First-principles data

Crystal & Case & Theory & Remark & Result \\
\hline
electron-induced heterolysis Sn(NH$_2$)$_4$ → Sn(NH$_2$)$_3$⁺ + NH$_2$⁻ in the gas phase & - & CCSD(T)//ωB97X-D3(BJ) & not checked against measurements; a structure keeps a stray imaginary mode & thermochemical onset at 0 K 9.08 eV \\
initially bare Cu(111), after adsorbing 4.6 I per nm² & removal of one surface atom as Cu(g), 0.66 nm² cell & rev-vdW-DF2//r²SCAN+rVV10 & not checked against measurements; an upper bound & removal energy at the easiest site found, with any ligands taken from the surface 4.09 eV \\